Cu on Si's site near the interface of pseudomorphic Si0.75Ge0.25 on Si(001), Si side of interface 1, 2.0 Å in, site bound to 4 Si / hybrid DFT (HSE06) (remark: one site in one model) / vertical level above valence band of Si0.75Ge0.25 (charge -1 to -2): 0.79 eV / relaxation energy after the vertical transition (charge -1 to -2): 0.11 eV / vertical level above valence band of Si0.75Ge0.25 (charge -2 to -1): 0.57 eV / relaxation energy after the vertical transition (charge -2 to -1): 0.12 eV / mass-weighted displacement ΔQ between the charge states (-1/-2): 1.9 amu^½ Å